Calculated properties

According to r²SCAN, Rb₂NaRhF₆ in Fm3̄m, No. 225 has a mean on site force constant (Rb) of 40 N/m, a mean on site force constant (Na) of 70 N/m, a mean on site force constant (Rh) of 605 N/m and a mean on site force constant (F) of 117 N/m.

At the r²SCAN level, Sc3Cu4Si4 in Immm shows a mean on site force constant (Sc) of 129 N/m, a mean on site force constant (Cu) of 115 N/m and a mean on site force constant (Si) of 167 N/m.

According to r²SCAN, wurtz-stannite Li₂CdSnS₄ has a mean on site force constant (Li) of 47 N/m, a mean on site force constant (Cd) of 92 N/m, a mean on site force constant (Sn) of 242 N/m and a mean on site force constant (S) of 123 N/m.

At the r2SCAN+U level, FeVO₄·H₂O in P1̄, No. 2 shows a mean on site force constant (Fe) of 235 N/m, a mean on site force constant (V) of 769 N/m, a mean on site force constant (O) of 309 N/m and a mean on site force constant (H) of 265 N/m.

At the r²SCAN level, Heusler ScNi2Sn in Fm-3m shows a mean on site force constant (Sc) of 142 N/m, a mean on site force constant (Ni) of 62 N/m and a mean on site force constant (Sn) of 153 N/m.

At the r²SCAN level, Zn2PtO4 in Imma shows a mean on site force constant (Zn) of 156 N/m, a mean on site force constant (Pt) of 695 N/m and a mean on site force constant (O) of 231 N/m.

At the r²SCAN level, CaHfS₃ in Pnma, No. 62 shows a mean on site force constant (Ca) of 69 N/m, a mean on site force constant (Hf) of 175 N/m and a mean on site force constant (S) of 116 N/m.

At the r2SCAN+U level, PtCrSbO₆ in P4₂nm, No. 102 shows a mean on site force constant (Pt) of 700 N/m, a mean on site force constant (Cr) of 362 N/m, a mean on site force constant (Sb) of 542 N/m and a mean on site force constant (O) of 277 N/m.

At the r2SCAN+rVV10 level, YbI₂ in P3̄m1, No. 164 shows a mean on site force constant (Yb) of 74 N/m and a mean on site force constant (I) of 54 N/m.

At the r²SCAN level, LiPdAlF6 in P-31c shows a mean on site force constant (Li) of 64 N/m, a mean on site force constant (Pd) of 210 N/m, a mean on site force constant (Al) of 387 N/m and a mean on site force constant (F) of 144 N/m.

According to r²SCAN, Ba₇Ti(BO₃)₆ in R3̄, No. 148 has a mean on site force constant (Ba) of 105 N/m, a mean on site force constant (Ti) of 338 N/m, a mean on site force constant (B) of 589 N/m and a mean on site force constant (O) of 281 N/m.

At the r²SCAN level, Ni₃B in Pnma, No. 62 shows a mean on site force constant (Ni) of 184 N/m and a mean on site force constant (B) of 173 N/m.

At the r2SCAN+U level, CaLaFeTaO₆ in Pc, No. 7 shows a mean on site force constant (Ca) of 106 N/m, a mean on site force constant (La) of 188 N/m, a mean on site force constant (Fe) of 156 N/m, a mean on site force constant (Ta) of 498 N/m and a mean on site force constant (O) of 180 N/m.

At the r2SCAN+rVV10 level, TlCdCl3 in Pnma shows a mean on site force constant (Tl) of 26 N/m, a mean on site force constant (Cd) of 89 N/m and a mean on site force constant (Cl) of 56 N/m.

According to r2SCAN+rVV10, Ba2ZnBi2 in Ibam has a mean on site force constant (Ba) of 52 N/m, a mean on site force constant (Zn) of 64 N/m and a mean on site force constant (Bi) of 68 N/m.

According to r²SCAN, monoclinic InPO₄·2H₂O has a mean on site force constant (In) of 289 N/m, a mean on site force constant (H) of 247 N/m, a mean on site force constant (P) of 996 N/m and a mean on site force constant (O) of 411 N/m.

According to r²SCAN, TlPd₃O₄ in Fm3̄m, No. 225 has a mean on site force constant (Tl) of 108 N/m, a mean on site force constant (Pd) of 343 N/m and a mean on site force constant (O) of 254 N/m.

According to r2SCAN+U+rVV10, TiCl₃ in C2/c, No. 15 has a mean on site force constant (Ti) of 185 N/m and a mean on site force constant (Cl) of 90 N/m.

At the r²SCAN level, Bi₂Cu₂O₂SeS in P4mm, No. 99 shows a mean on site force constant (Bi) of 132 N/m, a mean on site force constant (Cu) of 39 N/m, a mean on site force constant (O) of 125 N/m, a mean on site force constant (Se) of 82 N/m and a mean on site force constant (S) of 97 N/m.

At the r²SCAN level, Föppl-structure Li₂O₂ shows a mean on site force constant (Li) of 78 N/m and a mean on site force constant (O) of 188 N/m.

According to r²SCAN, LaNi₂P₂ in I4/mmm, No. 139 has a mean on site force constant (La) of 107 N/m, a mean on site force constant (Ni) of 108 N/m and a mean on site force constant (P) of 144 N/m.

According to r²SCAN, benitoite (BaTiSi₃O₉) has a mean on site force constant (Ba) of 72 N/m, a mean on site force constant (Ti) of 376 N/m, a mean on site force constant (Si) of 739 N/m and a mean on site force constant (O) of 329 N/m.

According to r²SCAN, ScRu₃C in Pm3̄m, No. 221 has a mean on site force constant (Sc) of 121 N/m, a mean on site force constant (Ru) of 213 N/m and a mean on site force constant (C) of 271 N/m.

At the r2SCAN+rVV10 level, Ba₂Cd₂As₃ in C2/m, No. 12 shows a mean on site force constant (Ba) of 67 N/m, a mean on site force constant (Cd) of 70 N/m and a mean on site force constant (As) of 94 N/m.